DFT results

1. tetragonal LaN₂Rh₂Sr in #115, neutral N vacancy, 24-atom cell: r²SCAN+D3(BJ)-ATM+SOC density of electronic states g(E) within roughly 0.4 eV on either side of the Fermi level 0.565 states/eV per atom
2. hexagonal I₃Zr in #193, Te atom occupying an I lattice site, 5.56% Te: r²SCAN+D3(BJ) unit cell dimension a 7.343 Å, unit cell dimension c 6.590 Å, ⟨d⟩ from the doped site to its 2 NNs 2.780 Å, relative variation of the volume per atom 0.547 %
3. hexagonal HfMoN₃Zr in #187, Ta atom occupying a Zr lattice site (site 1 of 2), 1 in 8: DFT-r2SCAN density of electronic states g(E) within roughly 0.4 eV on either side of the Fermi level 0.496 states/eV per atom
4. SbTe5 in P2/m: DFT-r2SCAN density of electronic states g(E) within roughly 0.4 eV on either side of the Fermi level 0.409 states/eV per atom
5. HfSeTe in P1, neutral Se vacancy (site 1 of 5), 30-atom cell: r²SCAN+D3(BJ) average outward relaxation of the first-neighbor shell around the defect 0.380 Å, largest atomic shift in the host crystal 0.415 Å
6. trigonal Br₆CaCsIn in #149, (112̄0) facet, 3.6 Å film: r²SCAN+D4 ionization potential (IP) 6.66 eV
7. monoclinic Ag₂CdS₃SeSi in #8: r²SCAN+rVV10 calculated minimum direct band gap 1.367 eV
8. tetragonal Al₅CoTaTi₃ in #99, (110) facet, 4.0 Å film: DFT-HSE06 (remark: doubtful: it includes the strain energy of another functional's geometry) surface energy per unit area 1.66 J m-2